Computed values

crystal & space group & system & method & E_sol(Co_Ga) [eV] & solution energy of Co on the Ga site at saturation [eV] & misfit volume of substitutional cobalt on the gallium sublattice [Å³] \\
\hline
Ta3GaC & Cmcm & dilute Co solute & GGA-PBEsol & 0.42 & 1.28 & -3.0 \\